DFT (r2SCAN) run on orthorhombic Ge2PbSr2 [Cmmm] finished: stiffness coefficient c11 = 87.4 GPa, stiffness coefficient c12 = 22.9 GPa, stiffness coefficient c13 = 24.4 GPa, stiffness coefficient c22 = 84.1 GPa, stiffness coefficient c23 = 14.5 GPa, stiffness coefficient c33 = 79.0 GPa
DFT (r2SCAN) run on orthorhombic Pt2TaZn2 [Cmmm] finished: ratio of absorption cross-section to particle volume for a small sphere suspended in water at wavelengths of 400 to 700 nm = 17 μm²/μm³, ratio of absorption cross-section to particle volume for a small sphere suspended in water at wavelengths of 700 to 1350 nm = 4.8 μm²/μm³
DFT (r2SCAN) run on monoclinic Al3C3V4Y2 [C2/c] finished: Y 4d projected DOS at the Fermi level (states/eV per Y atom) = 0.66, V 3d projected DOS at the Fermi level (states/eV per V atom) = 1.30, Al 3p projected DOS at the Fermi level (states/eV per Al atom) = 0.19, C 2p projected DOS at the Fermi level (states/eV per C atom) = 0.073
DFT (r2SCAN) run on CaMgPt2Ga [I-4m2] finished: color coordinate L* = 79, redness (a*) = 2, b* value = 7, metric chroma C*_ab = 7